Within r2SCAN, O solute at the fcc Rh Σ5 (001) twist boundary (on Rh sites, solute coverage 2.77 atoms/nm²) (remark: the solute changed the boundary's structure) is found to have a minimum O–Rh separation of 1.98 Å, a Bader charge on the oxygen solute of -0.86 e and a grain boundary expansion relative to the clean boundary, measured along the boundary normal of -0.06 Å.